DFT results

amorphous 4:1:1 indium-gallium-zinc oxide, O atom (bonded to 3 In and 1 Zn at 2.07 to 2.25 Å), sample 2, generated by quenching, no defect introduced; r²SCAN (remark: such values missed their lab check; a learned potential made the glass; the sign means little, as η is near 1); quadrupole coupling C_Q of ¹⁷O 2.49 MHz; field-gradient asymmetry η 0.96
cyclo-CH2CHCHCHCHCH adsorption structure on Ir(111); rev-vdW-DF2 (remark: this method missed its lab check); formation energy (against CH4(g) and H2(g)) 4.05 eV
the gas-phase dissociative electron attachment e⁻ + AlBr3(CO) → AlBr2(CO) + Br⁻; ωB97M-V//ωB97X-D3(BJ) (remark: not checked against measurements); thermochemical threshold energy at 0 K 1.04 eV
Si-terminated Mo3Si(110) with one Mo atom 2.4 Å below the surface replaced by Ru; RPBE on rescaled rev-vdW-DF2 geometries (remark: the same calculation in rev-vdW-DF2 missed its lab check on pure metals); substitution energy (Ru taken from solid Ru, Mo returned to solid Mo) 0.29 eV; segregation energy (from the like site 4.1 Å deep, negative if this site is favored) -0.14 eV
Rh(cyclo[CH2CHCHCHCHCH])(MeCp) adsorbed on Rh(111); r2SCAN+rVV10//rev-vdW-DF2 (remark: the same calculation in rev-vdW-DF2 missed its lab check; the slab's lower magnetic state isn't used); formation energy (against Rh(s), CH4(g) and H2(g)) 10.89 eV
CH3CH(CH3)OH* → CH3CH(CH2)OH* + H* on Cu(111); rev-vdW-DF2; C-H distance in the transition state (breaking bond) 1.72 Å; magnitude of the transition state's imaginary frequency (rigid slab) 884 cm-1; net Bader charge on the adsorbate in the transition state -0.22 e; zero-point correction to the forward barrier -0.17 eV
monoclinic HfO2 (P2_1/c), lithium interstitial defect (Li_i), M_tot = 1 μ_B at q = 0, M_tot = 0 μ_B at q = -1; HISS (remark: one charge is never the lowest (negative U); this method missed its lab check); transition level above valence band (0/-1) 6.19 eV; transition level below conduction band (0/-1) 0.38 eV
3C-SiC (F-43m), Mn-on-C substitution, charge +1, 2 unpaired electrons, Mn relaxed off the site, like an interstitial beside a vacancy, no free-carrier scattering, 1e20 defects/cm³; PBEsol (partly with r2SCAN force constants) + T-matrix and Boltzmann transport (remark: the same calculation in r2SCAN missed its lab check on dopants that give free carriers; the defect's scattering is probably a little low; leaves out scattering by the defect's spin or reorientation; from a small supercell, whose images affect the defect strongly); mean phonon-defect scattering rate (2 THz) 0.90 ns⁻¹; mean phonon-defect scattering rate (3 THz) 22 ns⁻¹; mean phonon-defect scattering rate (4 THz) 72 ns⁻¹; mean phonon-defect scattering rate (6 THz) 230 ns⁻¹; mean phonon-defect scattering rate (8 THz) 190 ns⁻¹; mean phonon-defect scattering rate (12 THz) 160 ns⁻¹
Cu_2/Si0.5Ge0.5(100)-(2×1) with each surface dimer atom capped by one H, lowest-energy 3D or upright configuration; r2SCAN+rVV10 (remark: an atom lies within the surface); shortest Cu-Cu distance within the cluster 2.29 Å; shortest distance to a surface H atom 1.76 Å; net Bader charge on the cluster -0.12 e; net Hirshfeld spin moment on the cluster 0.0 μB; adhesion energy against the free cluster frozen in this shape (positive if bound) 2.51 eV
Mo(110) with 0.9 F per nm² on its terrace, etch step *MoF3 + *F → MoF4(g) (the Mo is an adatom, and takes F from the terrace), 1.12 nm² cell; r2SCAN+rVV10 (remark: a structure isn't fully relaxed); zero-point correction to the activation barrier -0.01 eV
the gas-phase dissociative ionization e⁻ + SiMe2(NHMe) → SiMe(NHMe) + CH3⁺ + 2 e⁻; B2GP-PLYP-D3(BJ)//ωB97X-D3(BJ) (remark: not checked against measurements); thermochemical threshold energy at 0 K 11.76 eV
polar orthorhombic (Pca21) HfO2 with La on 12.5% of the cation sites and W on 6.25% of the cation sites, stress-free, one quasi-random Hf26La4W2O64 cell; r²SCAN (remark: not checked against measurements); Hill bulk modulus 162 GPa; Hill shear modulus 82 GPa
reaction 3 RhCp(CO)2(g) + 4 SiH3N(CH3)2(g) → Rh3Si4(s) + 3 CpH(g) + 4 CH3NCH2(g) + 6 CO(g) + 13/2 H2(g); ωB97M-V with measured sublimation enthalpies and rev-vdW-DF2's formation energy of the solid (remark: this method missed its lab check); reaction enthalpy at 298 K 1.01 eV
Sn at the Cu(111)/Ta2N(0001) coincidence interface (trigonal Ta2N, Ta-terminated), solute coverage 1 atom per 0.72 nm², 13:9 coincidence cell, 13.9° rotation, Ta2N strained -1.2% and -1.2%; r²SCAN (remark: this method missed its lab check; an idealized interface, with no sites tried inside the Ta2N; the conductor would break within itself first); Rice-Wang change in the work of separation per solute atom (negative if embrittling) (solute on the Ta2N fracture surface) -1.35 eV; change in the work of separation per area (solute on the Ta2N fracture surface) -0.30 J/m²
AlN with 33.3% cation-site Sc doping in the layered-hexagonal (h-BN-type) phase, layers held planar, +1% biaxial strain relative to the wurtzite phase's (0001) plane, one Al32Sc16N48 SQS cell; LDA (remark: not checked against measurements); lattice constant a 3.278 Å; lattice constant c 4.366 Å
Si (Fd-3m), ordered alloy formed by replacing 1 out of every 16 Si atoms with C, neutral Si15C supercell, space group F-43m, (111)[11-2] shear, all other stress components relaxed; r²SCAN; strain energy (at 1.4% shear strain) 0.7 meV/atom; strain energy (at 3.5% shear strain) 4.5 meV/atom; strain energy (at 7% shear strain) 17.1 meV/atom; strain energy (at 10.5% shear strain) 37.0 meV/atom; strain energy (at 14% shear strain) 62.5 meV/atom; strain energy (at 17.5% shear strain) 92.1 meV/atom
wurtzite AlN, nitrogen interstitial (N_i), charge 0, spin 1/2, about Cs symmetry, nucleus: N with 4 Al at 1.86 to 1.91 Å, 2.8 Å from the atom with the most spin, mean of 2 alike; r2SCAN on HSE06 geometries; quadrupole coupling eQVzz/h of ¹⁴N -0.49 MHz; net spin on the atom (in its Voronoi cell) 0.017 electrons
the gas-phase reaction Ru(C2H5)Cp(CO)2 + cyclo[OSiH2OSiH2] → Ru(OSiH2OSiH2CH2CH3)Cp(CO)2, second reactant: a molecular model of a siloxane ring of two Si; surface modeled: silica; ωB97X-D3(BJ); Ru-C distance (reacting bond in the first reactant) 2.13 Å; Ru-C Mayer bond order (reacting bond in the first reactant) 0.91; Hirshfeld charge on the Ru in the first reactant 0.33 e; Si-O distance (reacting bond in the second reactant) 1.68 Å; Si-O Mayer bond order (reacting bond in the second reactant) 1.06; Hirshfeld charge on the Si at the reaction site in the second reactant 0.5 e
aqueous oxidation of the Si-Si bond of Si(OH)-Si across the dimer of a nine-atom cage cut from Si(100) and capped with H (a cluster model of silicon) by peracetic acid, multistep oxidation in 1 M etchant with 3 extra explicit solvent waters; PBE0-D3(BJ)/SMD//B3LYP-D4 (remark: this method missed its lab check); Gibbs energy barrier at 25 °C (largest rise from the reactants or any minimum reached first) 71.5 kJ/mol; log10 of the Eyring rate per bond in s⁻¹ (25 °C, 1 mol/L of etchant) 0.3
α-quartz SiO2 (P3221), interstitial O, charge -1, spin 1/2, about C1 symmetry, nucleus: Si with 5 O at 1.64 to 1.80 Å, 1.7 Å from the atom with the most spin; HSE06 (remark: the isotropic part lacks core polarization); principal ²⁹Si hyperfine value (smallest in size) 48.3 MHz; principal ²⁹Si hyperfine value (middle in size) 52.4 MHz; principal ²⁹Si hyperfine value (largest in size) 54.9 MHz
AuAl2 (Fm-3m), CaF2 prototype, tensile axis ∥ [111], all other σ_ij = 0; r²SCAN; transverse strain (along [1-10], at 1% tensile strain) -0.3 %; transverse strain (along [1-10], at 2.5% tensile strain) -0.8 %; transverse strain (along [1-10], at 5% tensile strain) -1.5 %; transverse strain (along [1-10], at 7.5% tensile strain) -2.1 %; transverse strain (along [1-10], at 10% tensile strain) -2.7 %; transverse strain (along [1-10], at 12.5% tensile strain) -3.3 %
atomic O/NiAl(110), clean surface, adsorbate loading of 1.08 per nm²; RPBE (remark: the same calculation in r2SCAN+rVV10 missed its lab check); adsorption energy (negative if bound) -5.67 eV; adsorption energy (against half a free O2 molecule) -2.77 eV
CaTiO3 (perovskite, 8 f.u.) with N-for-O substitution (×2) and O vacancy (×1), most favorable arrangement found, cell and ions relaxed, space group P1, pseudo-cubic axes with a ≤ b ≤ c, monodomain fixed-strain response at 0 K; LDA (remark: the same calculation in r2SCAN+rVV10 missed its lab check; the cell is polar, so this may be a frozen ferroelectric's response; r2SCAN+rVV10 overestimates undoped CaTiO3's permittivity); lowest principal static permittivity 80.7; middle principal static permittivity 91.7; highest principal static permittivity 162
SrPd2Ge2 (I4/mmm), r2SCAN-relaxed structure; LAK; mean Fermi velocity 6.83 ×10⁵ m/s